Simulation summary

1. magnesium cadmium telluride Mg₃CdTe₄ (space group P-43m, #215), point defect Ptᵢ, an ordered alloy: DFT-HSE06 d_min(Pt–Te), q = +2 2.47 Å, d_min(Pt–Te), q = +1 2.52 Å